Relaxed structures from a DFT study of interstitial O near the interface of HfO2/SiO2 on Si0.75Ge0.25(001) strained to Si

They can include metastable forms and reference structures, such as a clean host or a free molecule. Learned potentials proposed many of the starting structures, and made any amorphous part.

A periodic cell (Ge44H8Hf66O261Si200, charge -2), relaxed in HSE06:
579
Lattice="10.8885 10.8885 0 -10.8885 10.8885 0 1.0626 -0.3853 38.1647" pbc="T T T"
O -8.032 13.642 0.126
O 2.854 13.642 0.124
O -2.558 8.127 0.17
Si -1.4 9.266 0.201
Si -6.833 14.744 0.236
Si 4.05 14.746 0.239
O -2.56 19.014 0.174
Si -1.403 20.153 0.213
Si 1.609 1.737 0.349
Si 2.009 7.057 0.285
Si -6.804 9.385 0.291
Si 4.084 9.386 0.29
Si 1.604 12.627 0.343
Si 2.007 17.946 0.291
Si -3.673 6.981 0.416
Si -3.675 17.866 0.415
Si -1.742 3.557 0.51
Si -3.385 12.682 0.498
Si 7.5 12.682 0.508
Si -1.742 14.448 0.503
Si 0.261 8.138 1.501
Si 0.26 19.026 1.508
Si 3.071 5.502 1.64
Ge -5.288 8.181 1.645
Ge 5.599 8.18 1.646
Ge -8.046 10.938 1.558
Si -2.366 10.932 1.638
Ge 2.84 10.939 1.554
Si 8.52 10.932 1.648
Si -5.2 13.662 1.624
Si 5.685 13.665 1.629
Si 3.069 16.391 1.644
Ge -2.574 5.381 1.746
Ge -2.575 16.268 1.745
Ge 0.074 2.75 1.78
Ge 0.073 13.64 1.776
Si -6.576 12.255 2.942
Si 4.309 12.254 2.942
Ge 1.565 4.21 3.003
Si -1.058 6.782 2.955
Si -9.357 9.517 2.977
Si 1.53 9.517 2.974
Ge -3.857 9.612 2.978
Ge 7.028 9.61 2.983
Ge 1.563 15.097 3.003
Si -1.06 17.668 2.957
Si -3.964 4.091 3.146
Si -6.545 6.798 3.11
Si 4.342 6.797 3.11
Si -3.964 14.977 3.144
Si -1.112 1.283 3.182
Si -1.113 12.171 3.176
Ge -2.467 8.149 4.343
Ge -2.468 19.035 4.345
Si -2.531 2.71 4.428
Si 0.209 5.504 4.439
Si -7.964 8.195 4.37
Si 2.922 8.195 4.371
Si -5.262 10.927 4.38
Si 5.622 10.927 4.382
Ge -7.941 13.617 4.354
Si -2.531 13.596 4.426
Ge 2.944 13.616 4.355
Si 0.208 16.389 4.44
Si -5.23 5.471 4.519
Si -10.616 10.836 4.474
Si 0.27 10.836 4.471
Si -5.231 16.357 4.518
Si 1.581 17.735 5.747
Si -1.143 4.09 5.778
Si 4.271 4.097 5.782
Si -3.832 6.826 5.819
Si 1.579 6.848 5.751
Si -6.588 9.542 5.764
Si -1.131 9.509 5.769
Si 4.296 9.542 5.767
Si -9.284 12.249 5.8
Si -3.898 12.25 5.752
Si 1.601 12.248 5.8
Si 6.989 12.252 5.751
Si -1.143 14.975 5.777
Si 4.27 14.986 5.78
Si -3.832 17.71 5.821
Si -1.13 20.396 5.769
Ge -2.516 10.882 7.13
Ge 8.372 10.882 7.126
Ge -5.261 13.599 7.143
Ge 5.627 13.604 7.142
Si 0.226 2.726 7.153
Si -2.467 5.466 7.168
Ge 2.918 5.473 7.156
Ge 0.197 8.142 7.17
Si -5.214 8.191 7.16
Si 5.672 8.189 7.16
Si -7.906 10.923 7.162
Si 2.977 10.924 7.164
Si 0.223 13.613 7.156
Si -2.467 16.349 7.168
Ge 2.918 16.363 7.155
Ge 0.2 19.027 7.166
Si -1.133 1.359 8.51
Ge -3.875 4.115 8.538
Si 1.557 4.095 8.542
Si -6.551 6.81 8.53
Si 4.336 6.809 8.532
Ge -9.298 9.557 8.534
Ge 1.583 9.562 8.541
Si -1.135 12.247 8.516
Ge -3.874 14.997 8.538
Si 1.555 14.987 8.54
Si -1.15 6.79 8.593
Si -3.863 9.528 8.556
Si 7.025 9.529 8.55
Si -6.578 12.248 8.581
Si 4.307 12.254 8.577
Si -1.145 17.674 8.588
Ge -2.509 2.69 9.938
Si 2.964 2.783 9.891
Si 0.221 5.436 9.943
Si -5.241 5.469 9.938
Si 5.645 5.458 9.935
Ge -7.902 8.162 9.948
Si -2.51 8.176 9.938
Ge 2.985 8.166 9.945
Si 8.379 8.171 9.924
Si -5.179 10.905 9.931
Si 0.161 10.885 9.908
Si 5.708 10.913 9.92
Si 11.055 10.88 9.892
Ge -2.512 13.573 9.947
Si 2.963 13.68 9.889
Si 0.222 16.324 9.946
Si 1.572 1.377 11.111
Si 1.568 12.283 11.114
Si -1.167 4.099 11.276
Si 4.327 4.1 11.345
Si -3.885 6.823 11.277
Si 1.582 6.793 11.312
Si 7.006 6.817 11.261
Si -6.487 9.54 11.281
Si -1.175 9.533 11.347
Si 9.718 9.53 11.325
Si 4.397 9.555 11.27
Si -1.171 14.99 11.279
Si 4.324 15.001 11.342
Si 1.582 17.682 11.318
Si -3.869 12.216 11.396
Si 7.018 12.227 11.382
Ge 0.19 2.634 12.525
Ge -7.912 10.974 12.489
Ge 2.982 11 12.482
Ge 0.189 13.536 12.538
Ge -2.54 5.464 12.682
Si 2.997 5.522 12.687
Si 0.233 8.165 12.668
Ge 5.713 8.18 12.72
Si 5.683 13.63 12.745
Ge -2.551 16.349 12.681
Si 3 16.419 12.7
Si 0.22 19.053 12.664
Ge -5.174 8.179 12.754
Si -2.533 10.846 12.8
Si 8.362 10.849 12.764
Si -5.214 13.606 12.757
Si 1.676 9.587 13.84
Ge 1.598 4.04 13.854
Si -9.227 9.572 13.85
Ge 1.581 14.961 13.871
Si 4.306 12.238 14.047
Si 9.783 12.181 14.036
Si -1.113 6.821 14.059
Si -6.582 12.19 14.058
Si -1.099 12.19 14.054
Si -1.138 17.725 14.056
Si -6.629 6.905 14.187
Si 4.263 6.909 14.153
Si -3.898 14.978 14.154
Si 6.996 14.993 14.156
Ge 7.073 9.508 14.306
Ge -3.818 9.498 14.363
Si 2.656 2.464 15.218
Si 0.058 5.166 15.197
Si 2.655 13.394 15.226
Si 0.034 16.091 15.214
Si 0.554 0.145 15.271
Si -2.172 2.937 15.292
Si -7.624 8.757 15.342
Si 3.336 8.804 15.285
Si 5.116 10.442 15.331
Si 0.58 11.048 15.272
Si -2.168 13.837 15.308
Si 5.841 5.749 15.443
Si -5.813 10.398 15.389
Si -5.026 5.76 15.474
Si -2.577 7.796 15.637
Si 8.261 7.816 15.609
O 1.567 1.35 15.696
O -1.042 4.048 15.738
O 1.589 12.256 15.697
O -1.064 14.976 15.752
O -3.782 6.733 15.885
O 7.069 6.739 15.856
H 0.875 5.763 16.27
H 0.792 16.7 16.324
O 3.079 3.24 16.57
O -2.7 13.069 16.639
O 8.156 13.057 16.618
O 3.052 14.191 16.574
O 0.365 10.215 16.666
H 5.347 10.846 16.747
O 0.3 21.101 16.663
O 2.641 8.754 16.785
H -5.58 10.841 16.792
O 2.467 19.517 16.794
O 5.099 5.418 16.851
O 5.134 16.327 16.891
O -1.877 8.005 17.105
O -1.995 18.959 17.095
Si 1.378 9.357 17.625
Si 1.267 20.226 17.659
O -0.752 5.783 17.977
O -4.386 14.475 17.964
O 6.479 14.452 17.991
Si 2.61 3.312 18.12
Si -3.027 13.606 18.138
Si 7.832 13.576 18.121
Si 2.579 14.276 18.123
O -0.871 16.793 18.128
O 1.084 3.887 18.225
O 0.536 8.101 18.17
O 1.069 14.901 18.231
Si 5.321 4.646 18.254
Si -0.898 7.368 18.254
Si 5.327 15.546 18.293
Si -1.12 18.377 18.349
O 0.317 19.114 18.337
O -1.683 3.418 18.611
O -1.656 14.357 18.611
O -8.221 12.732 18.744
O 2.612 12.792 18.726
O 3.846 4.166 18.758
Si -0.377 4.408 18.762
O -8.951 10.239 18.805
O 1.942 10.259 18.835
O 3.835 15.092 18.774
Si -0.398 15.388 18.809
O -3.472 12.412 19.086
O 7.383 12.382 19.081
O 5.938 5.566 19.428
O -4.92 5.544 19.479
Si -8.877 11.603 19.687
Si 2.001 11.651 19.68
O -1.447 7.52 19.753
O -1.914 18.622 19.757
O 0.492 1.204 20.013
O 0.48 12.12 20.015
O 6.579 10.076 20.102
O -0.239 4.709 20.321
O -4.334 10.224 20.275
Si 7.456 11.426 20.379
O -0.202 15.64 20.372
O 9.047 11.12 20.538
Si -3.49 11.602 20.493
O -1.897 11.307 20.715
O -8.061 11.438 21.04
O 2.866 11.511 21.023
Si -4.527 16.101 20.959
Si -4.667 5.272 21.057
Si -0.581 0.989 21.182
Si -0.551 11.969 21.234
O -3.085 15.453 21.231
Si -1.495 7.796 21.34
Si -1.714 18.894 21.355
O -3.139 4.88 21.493
Hf 5.957 8.809 21.467
O 6.367 6.692 21.64
O 5.207 14.979 21.569
O -5.655 15.121 21.591
O -3.053 7.936 21.695
O -4.058 12.442 21.736
O -0.497 19.804 21.661
O 3.164 5.785 21.814
O -0.658 9.028 21.812
Hf -4.749 9.055 21.789
O 7.015 12.105 21.765
O -4.968 6.606 21.874
O 3.257 16.712 21.864
O -0.941 2.394 21.979
Hf -1.165 4.432 21.998
O 4.104 8.239 21.962
Hf -1.204 15.391 22.005
O -0.824 13.368 22.074
O 7.845 8.602 22.175
O -1.609 17.494 22.223
O 2.846 3.159 22.323
O 1.505 7.775 22.26
O -6.711 8.397 22.253
O 2.785 14.094 22.35
O 1.601 18.64 22.327
Si 3.839 4.409 22.351
O -1.235 6.539 22.399
Si 3.85 15.295 22.377
Si 2.957 7.231 22.494
O 10.89 11.134 22.492
O 0.152 11.222 22.49
Si 3.073 18.152 22.579
O 5.378 10.269 22.737
O -5.966 10.629 22.848
Hf -7.691 11.9 22.934
Hf 3.08 11.963 22.943
O -3.538 10.035 22.981
O 0.383 4.697 23.272
Hf -3.349 6.518 23.306
Hf 0.637 9.289 23.278
O 0.36 15.738 23.327
Hf 0.645 20.113 23.283
O 2.562 9.994 23.426
Hf 7.547 6.664 23.486
O -8.453 10.01 23.553
Hf -4.299 11.711 23.609
Hf 6.542 11.751 23.677
O 4.847 12.837 23.735
O 1.532 1.815 23.839
O 1.56 12.747 23.915
O -6.085 12.963 23.858
O 3.786 4.677 23.995
O -4.45 4.966 24.047
O 3.822 15.504 24.034
O -4.456 15.937 23.992
Hf -0.471 1.539 24.093
O -2.045 4.777 24.067
Hf -0.488 12.469 24.122
O 8.363 12.853 24.145
O -2.477 12.954 24.147
O -2.075 15.793 24.094
O 3.292 7.274 24.168
O -4.982 7.627 24.235
O 5.83 7.638 24.174
Hf 1.844 3.785 24.329
Hf 4.387 9.229 24.292
Hf -6.557 9.263 24.339
O 3.32 18.103 24.269
Hf 1.817 14.76 24.353
Hf -0.505 6.059 24.75
O -2.253 7.366 24.838
O 0.52 7.875 24.791
O 0.523 18.714 24.827
O -0.243 10.646 24.896
O 10.584 10.634 24.921
Hf -0.504 16.929 24.913
O -2.207 18.35 24.954
Hf 4.996 5.949 25.143
O 6.182 10.174 25.053
O -4.946 10.192 25.208
O 3.675 11.234 25.232
Hf -3.445 14.496 25.159
Hf 7.488 14.486 25.191
Hf 5.045 16.872 25.152
O -7.334 11.276 25.308
O 0.087 3.054 25.428
O 0.079 13.987 25.435
O 1.323 5.519 25.533
O -4.3 12.572 25.7
O 6.54 12.574 25.684
O 1.329 16.378 25.653
Hf -6.368 13.076 25.853
Hf 4.507 13.118 25.866
O 2.678 3.025 26.07
Hf 2.083 7.326 26.134
O 2.679 13.912 26.071
O -5.343 14.937 26.115
O -7.268 8.792 26.246
O 3.66 8.784 26.18
O 5.564 14.9 26.154
Hf 2.115 18.221 26.185
O -4.243 6.288 26.527
O 6.637 6.316 26.5
O -2.329 9.772 26.585
O -1.128 6.034 26.672
O 3.689 6.049 26.654
O 8.566 9.774 26.701
O 3.729 16.935 26.684
Hf -2.634 7.59 26.824
O -1.158 16.898 26.785
Hf -0.426 10.415 26.927
Hf -4.118 10.662 26.908
Hf 6.791 10.667 26.912
Hf 8.253 7.596 26.953
O 1.247 9.142 27.019
Hf 10.487 10.451 26.96
O 1.416 11.676 27.037
O 1.393 0.787 27.095
O -2.926 3.763 27.093
Hf -7.908 10.505 27.1
Hf 2.978 10.491 27.058
O -2.943 14.663 27.062
O 1.21 20.018 27.064
O -1.002 12.343 27.2
O 9.877 12.364 27.226
Hf 0.895 2.726 27.295
Hf 0.898 13.613 27.319
O -6.205 11.777 27.547
O 4.653 11.817 27.511
O 6.456 8.849 27.73
O -4.37 8.827 27.752
Hf -4.433 15.813 28.036
Hf -4.414 4.925 28.061
O -0.937 7.984 28.09
O 1.839 6.877 28.199
O 1.897 17.797 28.248
O -0.972 18.817 28.216
O 7.221 12.046 28.347
O -0.532 3.938 28.352
O -3.663 12.033 28.378
O -0.547 14.807 28.373
O 2.197 3.785 28.488
Hf -2.071 13.393 28.516
O 2.197 14.695 28.489
Hf 3.318 5.476 28.629
Hf 8.845 13.41 28.558
O -6.03 14.582 28.646
Hf 3.346 16.377 28.646
O -2.864 6.167 28.679
O 4.859 14.582 28.675
O -2.922 17.065 28.715
Hf -0.939 5.907 28.786
Hf -0.988 16.752 28.912
O -5.699 6.404 29.028
O 5.151 6.413 28.998
O 2.739 9.702 29.021
O -0.31 10.344 29.028
Hf 0.788 8.535 29.107
O -8.178 9.711 29.078
O 10.564 10.331 29.055
Hf 0.782 19.405 29.145
Hf -5.34 12.769 29.346
Hf 5.557 12.78 29.36
Hf -5.124 8.335 29.549
Hf 5.727 8.337 29.545
O 0.899 12.766 29.536
O 0.861 1.888 29.575
O -3.633 14.368 29.567
O 7.252 14.353 29.587
O -5.517 10.472 29.831
O 5.352 10.477 29.813
O -7.199 12.39 30.074
O 3.694 12.391 30.075
O 0.088 6.98 30.245
O 0.129 17.821 30.294
Hf 2.323 2.972 30.358
O 9.205 12.738 30.449
O -1.657 12.771 30.422
Hf 2.34 13.873 30.355
O 2.838 5.127 30.53
O 7.336 8.227 30.545
O 2.868 16.006 30.548
O -3.526 8.201 30.559
Hf -7.306 10.355 30.695
Hf 3.554 10.359 30.673
Hf -0.032 11.389 30.728
Hf 10.848 11.373 30.755
O -1.385 15.529 30.944
O -1.384 4.594 30.954
O 0.892 9.368 31.031
O -6.49 8.472 31.078
O 4.376 8.48 31.065
O 0.848 20.241 31.066
O -5.058 13.371 31.411
O 5.825 13.365 31.421
Hf -2.997 14.124 31.536
Hf 7.897 14.123 31.558
O 1.917 0.827 31.786
O 1.917 11.731 31.779
O 1.042 14.575 31.823
O 1.054 3.678 31.854
Si -0.327 4.472 32.145
Si -3.201 8.411 32.118
Si 7.679 8.423 32.105
Si -0.33 15.372 32.141
O 3.501 3.404 32.214
O 3.488 14.279 32.232
O -3.839 4.918 32.264
Hf 0.241 7.863 32.265
O -3.836 15.809 32.258
Hf 0.234 18.741 32.294
O 2.368 7.218 32.422
O -1.742 7.862 32.398
O -1.035 10.983 32.433
O 2.368 18.102 32.434
O -1.755 18.745 32.379
O -3.455 9.957 32.495
O 7.434 9.966 32.495
O 9.854 10.994 32.471
Hf 2.487 5.19 32.598
Hf 2.486 16.076 32.607
Si -6.082 13.49 32.671
Si 4.803 13.485 32.682
O 0.327 5.812 32.754
O -3.089 12.605 32.808
O 7.792 12.611 32.841
O 0.324 16.689 32.792
O -4.399 7.592 32.946
O 6.481 7.598 32.928
O -7.68 9.838 32.89
O 3.198 9.842 32.875
O 4.714 5.955 33.111
Hf -6.85 7.948 33.113
Hf 4.032 7.954 33.109
Si -2.499 11.14 33.081
Si 8.384 11.146 33.102
O -6.669 12.024 33.071
O 4.221 12.019 33.084
O 4.715 16.839 33.122
Si -8.167 11.356 33.163
Si 2.72 11.361 33.158
O -1.099 3.57 33.288
Si -4.528 5.94 33.264
Si 6.36 5.946 33.253
O -1.11 14.456 33.264
O -5.481 14.197 34.018
O 5.406 14.199 34.025
O 0.294 8.692 34.087
O 0.285 19.588 34.104
O 1.908 0.775 34.49
O 1.902 11.667 34.483
O 2.415 5.195 34.573
O 2.421 16.08 34.582
O -3.711 5.835 34.68
O 8.239 10.944 34.729
O -2.631 10.952 34.711
O -3.716 16.737 34.672
Si -0.904 3.419 34.928
Si -0.911 14.311 34.909
O 3.404 7.608 34.983
O 3.407 18.495 34.991
O 0.619 2.873 35.294
O 0.611 13.764 35.277
O -1.632 7.447 35.425
O -1.634 18.34 35.433
O 3.479 2.523 35.528
O -1.269 4.89 35.481
Si -0.134 8.119 35.515
O -2.093 13.378 35.461
O 3.474 13.414 35.529
O 8.803 13.37 35.478
Si -5.787 13.669 35.537
Si 5.097 13.674 35.543
O -1.275 15.783 35.459
Si -0.136 19.009 35.531
Si 1.952 1.94 35.616
Si -2.411 6.047 35.632
Si 2.433 6.442 35.587
Si 1.946 12.832 35.609
Si -2.415 16.939 35.627
Si 2.435 17.33 35.594
Si -3.088 12.119 35.72
Si 7.795 12.119 35.734
O -4.698 12.449 35.677
O 6.187 12.456 35.691
O 0.931 6.971 35.905
O 0.931 17.859 35.91
O -0.083 9.193 36.775
O -5.449 14.654 36.801
O 5.431 14.662 36.805
O -0.082 20.081 36.789
O 1.875 1.231 37.075
O 2.848 5.866 37.062
O -3.033 5.989 37.135
O 1.866 12.127 37.069
O 2.845 16.753 37.07
O -3.032 16.872 37.132
O -2.787 11.648 37.231
O 8.094 11.645 37.245
H -5.091 9.575 37.252
H 5.8 9.576 37.252
H -0.177 3.625 37.368
H -0.179 14.518 37.361
O -6.855 7.904 37.993
O 4.035 7.904 37.988
